First-principles data

At the HSE06 level, the B-B pair (B<sub>Ga</sub>–B<sub>Ga</sub>) in wurtzite gallium nitride (charge +1, spin 1/2, about C1 symmetry, nucleus: Ga with 4 N at 1.91 to 2.01 Å, 2.01 Å from the atom with the most spin) shows a quadrupole coupling eQVzz/h of ⁶⁹Ga of 18.7 MHz, a field-gradient asymmetry η of 0.64, a net spin on the atom (in its Voronoi cell) of -0.004 electrons, a net s spin on the atom (in its PAW sphere) of -0.005 electrons, a net p spin on the atom (in its PAW sphere) of -0.011 electrons and a net d spin on the atom (in its PAW sphere) of 0.008 electrons.